compound & symmetry & functional & remark & magnetic moment per atom [μB/atom] \\
\hline
tetragonal ordered Li₂Cd₃Se₂.₅S₁.₅ & P4̄m2 & r²SCAN & - & 0.00 \\
orthorhombic K₂BeGe₃ & Imm2 & r2SCAN+rVV10 & - & 0.00 \\
monoclinic LiW₂BO₈ & P2₁ & r²SCAN & - & 0.00 \\
monoclinic Er₃Ni₂Al₂Si₂ & Pm & r²SCAN & 4f moments left out & 0.00 \\
Mn5Ni3As4 & Pm & r²SCAN & - & 1.08 \\
orthorhombic MoFeB₃ & Cmcm & r²SCAN & - & 0.00 \\
Zn2MoO4 & Imm2 & r2SCAN+D4 & - & 0.00 \\
hexagonal yttrium monotelluride (YTe) & P6₃/mmc & GGA-PBE & - & 0.00 \\